Simulation summary

[DD-RSH-CAM] cubic CaF₂, Re incorporated on the Ca sublattice: distance from the Re atom to its nearest neighbour, F (charge +4) = 1.89 Å, displacement of the Re atom from the lattice site (charge +4) = 0.02 Å, distance from the Re atom to its nearest neighbour, F (charge +3) = 1.98 Å, displacement of the Re atom from the lattice site (charge +3) = 0.00 Å, distance from the Re atom to its nearest neighbour, F (charge +2) = 2.05 Å, displacement of the Re atom from the lattice site (charge +2) = 0.00 Å